First-principles data

[r2SCAN with HSE06 band edges] Sc5Si3 on Si(111), with segregated Mo (remark: this method failed its lab check): electron barrier height = 0.31 eV, hole barrier height = 0.81 eV
[DFT-r2SCAN] Zn in contact with c-BN (110): interfacial energy per unit area (γ_int) = 3.35 J m⁻²
[DFT-r2SCAN] crystalline HfZr on amorphous Al2O3 (remark: a learned potential made the glass): vacuum work function of the electrode cleaved from the insulator = 4.120 eV, work of separation with slabs frozen at the interface geometry = 4.242 J m⁻²
[dielectric-dependent PBE0] amorphous AlN/MoS₂ monolayer stack (remark: a learned potential made the glass; this method failed its lab check): calculated E_g (insulator) = 3.638 eV
[DFT-r2SCAN] Bi impurity in Mo at T = 450 K: free energy of solute segregation to grain boundaries = -1.650 eV, E_seg,min = -1.956 eV, volume change per solute atom = 6.992 Å3
[DFT-r2SCAN] Hf2Si on Si(110), with segregated Ga: interfacial energy per unit area (γ_int) = 0.92 J m⁻²
[r2SCAN+rVV10 with HSE06 band edges] YSi (010)/CuScS₂ (112̄0) interface (remark: this method failed a lab check: a barrier's change between two metals on one substrate): electron barrier height = 0.36 eV, hole barrier height = 1.49 eV
[r2SCAN+rVV10] monolayer PbI2 on Hf(0001) (remark: the sheet didn't stay whole): unrelaxed interfacial cleavage energy = 2.884 J m⁻², vertical separation d_z at the interface = 2.374 Å, contact work function = 4.624 eV, change in vacuum level upon adsorption of the 2D material = 0.346 eV
[r2SCAN with HSE06 band edges] amorphous Al₂O₃ with a crystalline NiRe overlayer, with 4.5 interfacial O atoms per nm² (remark: a learned potential made the glass; doubtful): hole barrier height = 3.118 eV
[DFT-HSE06] ZnGeAs₂ (110) grown on ZnSnAs₂ (110) (remark: not checked against measurements): valence band offset ΔE_v (positive if lower in ZnSnAs₂) = -0.01 eV, conduction band offset ΔE_c (positive if lower in ZnSnAs₂) = 0.37 eV
[DFT-HSE06] F_i at the Er₃Si₅(0001)/Si(111) interface, 1.3×10¹⁴/cm² (remark: a coarse k-mesh; an idealized interface; the same calculation in r2SCAN failed its lab check): Schottky barrier height change for electrons relative to the clean interface = -0.01 eV
[r2SCAN+rVV10] SrBi₂Ta₂O₉ (100) covered by Bi₂O₃ (101̄): ideal work of separation = 0.48 J m⁻², shortest film–substrate distance = 2.08 Å, interface dipole potential = -0.02 eV
[HSE06 with spin–orbit coupling] Ge0.9375Sn0.0625/Si0.15625Ge0.84375 on Ge(001): conduction band offset ΔE_c (positive if lower in Ge₀.₉₃₇₅Sn₀.₀₆₂₅) = 0.071 eV, valence band offset ΔE_v (positive if lower in Si₀.₁₅₆₂₅Ge₀.₈₄₃₇₅) = 0.227 eV, calculated bandgap of Ge₀.₉₃₇₅Sn₀.₀₆₂₅ = 0.546 eV, calculated bandgap of Si₀.₁₅₆₂₅Ge₀.₈₄₃₇₅ = 0.844 eV
[r2SCAN+rVV10 with HSE06 band edges] Cc Cu2SnS3(010) on Pnma YScO3(100): valence band offset ΔE_v (positive if lower in YScO₃) = 3.18 eV, conduction band offset ΔE_c (positive if lower in YScO₃) = -2.52 eV
[dielectric-dependent PBE0] amorphous Al₀.₅Si₀.₅O₀.₇N₀.₇/Si stack (remark: a learned potential made the glass; this method failed its lab check): calculated E_g (insulator) = 5.857 eV
[r2SCAN+rVV10] PtAs₂ (110) covered by Sr₃Sn₂O₇ (100): ideal work of separation = 0.68 J m⁻², shortest film–substrate distance = 1.86 Å, interface dipole potential = -2.43 eV